compound  system  functional  remark  adsorption energy E_ads (negative = exothermic) [eV]
SiMe3(OMe) adsorbed on bare RuAl(110)  molecularly adsorbed at 1.00 per nm²  rev-vdW-DF2  the same calculation in r2SCAN+rVV10 missed its lab check; at best metastable, as a reacted form is lower in r2SCAN+rVV10  -0.85
HCl/α-cristobalite SiO2(101) with 4.9 Si–H nm⁻²  molecularly adsorbed at 0.61 per nm²  RPA+rSE@PBEsol//r²SCAN+rVV10  not checked against measurements  -0.24